First-principles data

We ran r2SCAN+rVV10 on KTeS [I-42d, no. 122] and found that its total magnetic moment per atom is 0.00 μB/atom. When AgAc2BaO5 [P4/mbm, no. 127] is calculated with DFT (r2SCAN), the formation energy is -2.65 eV/atom. We ran r2SCAN+rVV10 on cubic Sn2K2O3 and found that its calculated lowest direct bandgap is 1.39 eV. We ran time-dependent LDA on MgH3SCl3 [Pm] and found that its position of the main maximum of −Im(1/ε) in TD-DFT is 20.6 eV. When Zn2Ni3Ca [P6/mmm, no. 191] is calculated with DFT (r2SCAN), the ρ_el-ph (T = 300 K, lowest-resistivity direction) is 5.12 μΩ·cm, the ρ_max/ρ_min over crystal directions is 4.97, the phonon contribution to the resistivity at 77 K (Ziman formula, r2SCAN meta-GGA) is 1.78 μΩ·cm, the temperature coefficient of the phonon-limited resistivity at room temperature in r2SCAN is 0.359 % per K, the electron transport lifetime τ_tr at room temperature (Drude model, r2SCAN) is 19.0 fs and the r2SCAN plasma frequency is 4.85 eV. When lithium aluminum disulfide (LiAlS2) [Pna2_1, no. 33] is calculated with r2SCAN+rVV10, the lowest zone-centre optical mode frequency is 96 1/cm, the wavenumber of the highest vibrational mode at the Brillouin zone center with TO–LO splitting is 532 1/cm and the mean wavenumber of the polar vibrational modes is 387 1/cm. When Ti2Na2As2N [I4/mmm, no. 139] is calculated with r2SCAN+rVV10 (remark: the magnetic order is undecided), the maximum on-site magnetic moment is 0.26 μ_B, the saturation magnetisation μ_0M_s is 0.07 T, the unsigned degree of spin polarisation at E_F is 67 % and the FM stabilisation energy against the most favourable competing order is 1 meV per magnetic atom. When In2MgSi2O8 [P2_1/c, no. 14] is calculated with DFT (r2SCAN), the total magnetic moment per atom is 0.00 μB/atom.